Computed values

B1 Cu2 Ga1 Se4 (#82) by PET-MAD-S 1.6+D3(BJ) (machine-learned potential) => shear modulus (VRH average) 36.91 GPa, VRH Young's modulus 95.43 GPa, stiffness matrix element C11 109.1 GPa, stiffness matrix element C12 60.78 GPa, stiffness matrix element C13 61.16 GPa, stiffness matrix element C33 106.1 GPa